Calculated properties

formula & symmetry & theory & result \\
\hline
TiCoNi2 & I4/mmm & r²SCAN & ω$_{p}$ 4.16 eV; RMS Fermi velocity 4.66 ×10⁵ m/s; resistivity–mean free path product (ρλ) 13.9 ×10⁻¹⁶ Ω m²; minimum unscreened plasma frequency 3.99 eV; maximum plasma energy ħω_p 4.50 eV; product of bulk resistivity and mean free path (ρ$_{0λ}$) along the optimal axis 11.5 ×10⁻¹⁶ Ω m² \\
triclinic NaBiP$_{2}$S$_{6}$ & #1 & r²SCAN & E_above_hull 0.0 meV atom⁻¹; E$_{coh}$ 3.36 eV atom⁻¹; ρ 3.55 g/cc; SOC-corrected formation energy -0.544 eV atom⁻¹ \\